First-principles data

ScHfN₂ in #141 | DFT (r2SCAN) | D_calc: 9.14 g cm⁻³ | decomposition energy ΔE_d (compound minus competing phases): -7 meV atom⁻¹ | cohesive energy (E_coh): 7.11 eV per atom | N(E_F): 0.21 per eV per atom
lanthanum diiodide (LaI₂) in #139 | rev-vdW-DF2 | heat of formation: -1.47 eV per atom